Simulation summary

α-cristobalite SiO2(101) with 4.9 single silanols per nm², reaction O-Ge(OMe)3* + H2O → O-Ge(OH)(OMe)2* + MeOH (co-reactant's ligand exchange; following O-H* + Ge(OMe)4 → O-Ge(OMe)3* + MeOH; the grafted Ge is bonded to one O of the surface), 1.63 nm² cell | RPBE//r2SCAN+rVV10 (remark: r2SCAN+rVV10 missed its lab check on barriers; a higher saddle may lie on the way) | activation barrier (largest rise from a minimum to a saddle) 1.03 eV | transition-state energy (relative to the separated reactants) 0.64 eV | reverse barrier (largest rise from a minimum to a saddle) 0.95 eV | overall barrier (largest rise from any state to a later one, desorption included) 1.03 eV
H/Si(110) at a coverage of one H on every top-layer Si atom, etch step (*Si)(*SiH)SiF2 + HF(g) + HF(g) → (*Si)SiF3 + *SiH2 + HF(g) (HF breaking the Si-Si chain bond, with a second HF as the proton's relay; once the site has reacted with 1 HF), 1.25 nm² surface cell | r2SCAN+rVV10 (remark: this method missed its lab check on barriers; a lower path may exist; other bonds change too) | activation barrier (from the adsorbed state) 1.52 eV | transition-state energy (relative to the separated reactants) 0.80 eV | reverse barrier (from the adsorbed products) 1.89 eV